Simulation summary

NbCrSi (P-62m), (10-10) surface, 11.4 Å film by DFT-r2SCAN -> electronic DOS in a window of about ±0.2 eV centered on the Fermi energy 0.453 states/eV per atom, spin polarization near the Fermi level -40.05 %, maximum site-projected spin moment 2.885 Bohr magnetons
tetragonal As2 Ba1 Fe1 Rh1 (I-4m2) by HSE12 -> electronic DOS in a window of about ±0.2 eV centered on the Fermi energy 0.268 states/eV per atom